DFT results

Pd3Mn2O8 (C2/m) was studied in r²SCAN+U, where its m_h* (5° from a*) equals 2.2 mₑ, its m*_h,b equals 9.1 mₑ and its hole effective mass m_h* at 5° from [001] equals 15 mₑ.

Within r2SCAN, K2Ca2(CO3)3 (R3) is found to have an effective hole mass parallel to the ab plane of 23 mₑ and a c-axis hole mass m_h,c of 16 mₑ.